Calculated properties

Compound, Functional, Remark, "Electronic energy change of the reaction, ΔE [eV]", Gibbs free energy change at 200 °C for gaseous reactants and products each at 1 bar [eV], Gibbs free energy change at 300 °C for gaseous reactants and products each at 1 bar [eV], Gibbs free energy change at 400 °C for gaseous reactants and products each at 1 bar [eV]
reaction Mo(C6H6)2(g) + 3 SiH2Cl2(g) → MoSi2(s) + 2 C6H6(g) + SiCl2(g) + H2(g) + 4 HCl(g), RPBE//rev-vdW-DF2, "this method missed its lab check, putting depositions too far uphill", 0.96, -1.66, -2.18, -2.69
reaction Co(CH2CHCH2)(CO)3(g) + 3/2 HCHO(g) → Co(s) + 3/2 C2H2(g) + 9/2 CO(g) + 5/2 H2(g), RPBE//rev-vdW-DF2, "this method missed its lab check, putting depositions too far uphill", 5.86, 1.17, 0.34, -0.48